Calculated properties

* MgAl2O4 (I41/amd), As substituting for Mg, 1 in 4: LAK net spin magnetisation per cell 1 Bohr magnetons, largest atomic spin magnetic moment 0.412 Bohr magnetons
* Sc-Rh-Co-In compound ScRhCoIn (F-43m, cubic), (110)-oriented surface, 4.4 Å film: GGA-PBEsol work function φ 3.95 eV
* Al4N2PAs (P3m1), neutral N vacancy (site 2 of 2), 32-atom cell: GGA-PBEsol average DOS within approximately ±0.4 eV of the Fermi level 0.151 states/eV per atom
* Mn-Zn-Ga compound MnZnGa2 (P4/mmm, tetragonal), iron on the manganese site, 1 in 8: HSE substitutional energy 0.50 eV
* Y-Ru-Zn compound Y3Ru2Zn (P4/mmm, tetragonal), (110)-oriented surface, 9.6 Å film: GGA-PBEsol (remark: doubtful) average DOS within approximately ±0.2 eV of the Fermi level 0.782 states/eV per atom
* barium aluminum nitride (Ba3AlN3) (P63/m, hexagonal), tin on the aluminum site, 1 in 6: optPBE-vdW calculated widest band gap in the vicinity of the Fermi level 0.220 eV, calculated electronic gap between occupied and empty levels 0.000 eV
* Mg-Ir-Pt-In compound Mg3Ir2PtIn3 (P-62m, hexagonal): GGA-PBEsol ΔE_f -0.35 eV atom⁻¹
* NiAs-type AlAs (P63/mmc), Bi substituting for Al, 1 in 18: revTPSS (remark: doubtful) average DOS within approximately ±0.4 eV of the Fermi level 0.218 states/eV per atom